| compound | space group | case | functional | remark | result | measured |
|---|---|---|---|---|---|---|
| monoclinic MgBeCd4Se2Te4 | #5 | +2% axial strain along [010] at fixed cross-section | PBEsol | doubtful | mean electronic relative permittivity 7.940; long-wavelength refractive index (mean over directions) 2.818 | - |
| triclinic Mg2ZnIn2Se6 | #1 | - | PBEsol | doubtful | mean electronic relative permittivity 6.733; long-wavelength refractive index (mean over directions) 2.595 | - |
| orthorhombic SrCa3TeS3 | #38 | - | r²SCAN+D3(BJ)-ATM | - | mean electronic relative permittivity 4.931; long-wavelength refractive index (mean over directions) 2.221 | - |
| monoclinic K2ThAu2Te4 | #12 | - | PBEsol | doubtful | mean electronic relative permittivity 8.700; long-wavelength refractive index (mean over directions) 2.950 | - |
| monoclinic Ba2Sr2AsSbCl2 | #10 | - | PBEsol | doubtful | mean electronic relative permittivity 6.697; long-wavelength refractive index (mean over directions) 2.588 | - |
| tetragonal CsRbCa2Bi2 | #99 | - | BLYP | doubtful | mean electronic relative permittivity 6.889; long-wavelength refractive index (mean over directions) 2.625 | - |
| monoclinic Te3SeO12 | #3 | - | r2SCAN | - | mean electronic relative permittivity 3.997; long-wavelength refractive index (mean over directions) 1.999 | - |
| tetragonal Sc2O3 (scandium(III) oxide) | #114 | - | PBEsol | - | mean electronic relative permittivity 4.036; long-wavelength refractive index (mean over directions) 2.009; birefringence (extraordinary less ordinary index) -0.001 | Sc2O3 (Ia-3): electronic permittivity 4 (square of refractive index); Sc2O3 (phase not stated): refractive index 1.994 (at 589 nm, only one index listed) |
| orthorhombic LiAg3TiSe2S2 | #35 | - | r²SCAN+D3(BJ)-ATM | - | mean electronic relative permittivity 5.810; long-wavelength refractive index (mean over directions) 2.410 | - |
| Cs3RbN6Br2 | P4 | on the lattice of Cs3RbN6I2 | r²SCAN+D3(BJ) | - | mean electronic relative permittivity 2.525; long-wavelength refractive index (mean over directions) 1.589; birefringence (extraordinary less ordinary index) -0.092 | - |
| orthorhombic Pb2ZnSSe2 | #44 | - | HLE16 | - | mean electronic relative permittivity 7.053; long-wavelength refractive index (mean over directions) 2.656 | - |
| monoclinic LiN3 (lithium azide) | #12 | - | PBEsol | - | mean electronic relative permittivity 2.927; long-wavelength refractive index (mean over directions) 1.711 | - |
| orthorhombic TiGeO4 | #65 | - | r2SCAN | - | mean electronic relative permittivity 5.380; long-wavelength refractive index (mean over directions) 2.319 | - |
| thortveitite-type scandium pyrogermanate | #12 | -1.5% biaxial strain parallel to (100) | r²SCAN+D3(BJ)-ATM | - | mean electronic relative permittivity 3.587; long-wavelength refractive index (mean over directions) 1.894 | unstrained Sc2Ge2O7 (C2/m): refractive index 1.847 |
| tetragonal GaAl2PAs2 | #119 | - | PBEsol | - | mean electronic relative permittivity 10.26; mean lattice thermal conductivity at 300 K 28.36 W/(m K); lattice thermal conductivity across the c axis at 300 K 31.55 W/(m K); mean lattice thermal conductivity at 300 K with a single isotope of each element 28.75 W/(m K); long-wavelength refractive index (mean over directions) 3.203 | - |
| hexagonal BaZnOS (barium zinc oxysulfide) | #186 | - | PBEsol+U | - | mean electronic relative permittivity 4.950; long-wavelength refractive index (mean over directions) 2.225; birefringence (extraordinary less ordinary index) -0.217 | - |